Simulation summary

At the DFT (PBEsol) level, Na2Hf3Cl8 (space group R3m) ((11-20) in-plane biaxial strain of +4.5%, no out-of-plane cell relaxation) (remark: doubtful: the gap is so narrow that the bands may be inverted) shows a m_e* of 0.72 m_0.
According to hybrid DFT (HSE06), InAl2P3 (space group P3m1) (P = 8 GPa) has a calculated minimum vertical band gap of 2.982 eV.
According to rev-vdW-DF2, Ge4SSe2Te (space group Pm) (-0.75% axial strain in the [010] direction) has a directional harmonic mean hole mass ⟨1/m_h*⟩⁻¹ of 0.301 m_0, an E(ε) − E(0) of 0.285 meV per atom and a uniaxial stress (tension positive) of -0.401 GPa.
At the r²SCAN+rVV10 level, RuNi3N (space group C2/m) shows a DOS within ~0.2 eV of E_F of 0.718 states/eV per atom.
According to AM05, LuSc2AlN4 (space group I-4m2) has an E_f of -1.82 eV/atom.
According to PET-OMat-S (machine-learned potential), a 2D slab of TiSnSe4 (+1.5% in-plane biaxial strain) has a softest optical mode frequency at q = 0 (negative if unstable) of -85.66 cm-1.
At the PET-OMAD-S+D3(BJ) (machine-learned potential) level, BiSb5Te6 (space group P3m1) (-0.5% uniaxial strain along [11-20]) shows an E(ε) − E(0) of 0.066 meV per atom and a uniaxial stress (tension positive) of -0.155 GPa.
According to DFT (PBE), Al2Ni3P (space group R-3m) has a crystal density of 5.943 g/cm3, an average nearest-neighbour interatomic distance of 2.363 Å, a unit-cell edge length a of 4.911 Å, a lattice parameter c of 10.47 Å and an average distance from the Al site to its 16 nearest neighbors of 2.789 Å.